Computed values

Q: What does TASK on r2SCAN geometries give for cubic ZnS (F-43m) with In at 1.56% of the Zn positions and a dopant density of 4.0 × 10²⁰ /cm³ (periodic neutral impurities, r2SCAN lattice of the undoped host, spin-orbit coupling neglected) (remark: not checked against measurements)?
A: The mean energy of the minority-spin In s level in the conduction band (above the valence band edge) is 3.79 eV, the bottom of the minority-spin In s level in the conduction band (above the valence band edge) is 3.58 eV, the top of the minority-spin In s level in the conduction band (above the valence band edge) is 3.84 eV, the filling of the minority-spin In s level in the conduction band is 0.0 % and the share on In of the minority-spin In s level in the conduction band is 48 %.